First-principles data

30 µm 4H-GaN drift layer doped at 2×10¹⁵ cm⁻³ by PBE bands corrected to HSE06 with PBE electron-phonon scattering, in an energy-diffusion equation => field at which electrons ionise 10⁴ times per cm 3.99 MV/cm
3C-BP (20 µm thick, doping 3e15 cm⁻³) by PBE bands corrected to HSE06 with PBE electron-phonon scattering, in an energy-diffusion equation => field at which electrons ionise 10⁴ times per cm 0.963 MV/cm
3.2 µm 4H-Al<sub>3</sub>GaN<sub>4</sub> drift layer doped at 2×10¹⁵ cm⁻³ by PBE bands corrected to HSE06 with PBE electron-phonon scattering, in an energy-diffusion equation => field at which electrons ionise 10⁴ times per cm 6.31 MV/cm
3C-SiC (20 µm thick, doping 7e15 cm⁻³) by PBE bands corrected to HSE06 with PBE electron-phonon scattering, in an energy-diffusion equation => field at which electrons ionise 10⁴ times per cm 1.27 MV/cm